Compound  Functional  Remark  Activation energy including any defect formation (along [0001]) [eV]  Activation energy including any defect formation (along [5-720]) [eV]  Activation energy in the easiest direction minus the bulk's [eV]  Activation energy in the easiest direction minus the bulk's, plus the segregation energy [eV]
B diffusion along the Σ13 (31-40)[0001] symmetric tilt grain boundary in hcp Ru  RPBE  the same calculation in r2SCAN missed its lab check  1.08  2.18  -0.59  -2.23